First-principles data

* ZrTa6C7 (space group C2/m): GGA-PBEsol average DOS within approximately ±0.4 eV of the Fermi level 0.294 states/eV per atom
* Al4Co5Ti3 (space group Pmm2), +3% biaxial strain in the (010) plane: TASK (remark: doubtful) average DOS within approximately ±0.4 eV of the Fermi level 0.507 states/eV per atom, DOS spin polarization near E_F -8.92 %, largest local spin magnetic moment μ_spin 1.258 μB
* CrTa11 (space group Cmmm), at 4 GPa: mBEEF average DOS within approximately ±0.4 eV of the Fermi level 1.234 states/eV per atom
* TaSi7C3Ge5 (space group R3m): r2SCAN+SOC average DOS within approximately ±0.4 eV of the Fermi level 0.170 states/eV per atom
* Ni2NpSi2 (space group I4/mmm): LDA average DOS within approximately ±0.4 eV of the Fermi level 1.692 states/eV per atom, largest local spin magnetic moment μ_spin 3.115 μB
* Ni2AgS4 (space group P2/m), at 3 GPa: LDA average DOS within approximately ±0.4 eV of the Fermi level 0.437 states/eV per atom
* VTi3C2P2 (space group P-3m1), +3.6% uniaxial strain along [0001]: GGA-PBEsol average DOS within approximately ±0.4 eV of the Fermi level 0.439 states/eV per atom, energy difference ΔE with respect to the unstrained lattice 12.23 meV per atom, axial stress under uniaxial loading (tensile positive) 9.168 GPa
* AlCu5Mn (space group P4/mmm): GGA-PBEsol (remark: not the ground state) average DOS within approximately ±0.4 eV of the Fermi level 0.512 states/eV per atom, Voigt–Reuss–Hill shear modulus 32.92 GPa, modulus of elasticity (Hill average) 90.74 GPa, largest normal-mode wavenumber at the simulation cell's Brillouin-zone center 328.7 cm⁻¹, largest local spin magnetic moment μ_spin 3.589 μB, Poisson's ratio (Hill) 0.378